Within HSE06+D3, C₁₆H₄Br₄N₄ (#2) (+2.4% isotropic strain within the (100) plane) is found to have a unit-cell parameter a of 5.906 Å, a lattice constant b of 6.228 Å, a unit cell dimension c of 11.63 Å, a ρ_calc of 2.325 g/cc, a ⟨dNN⟩ of 1.339 Å and a minimum first-shell distance around Br of 1.873 Å.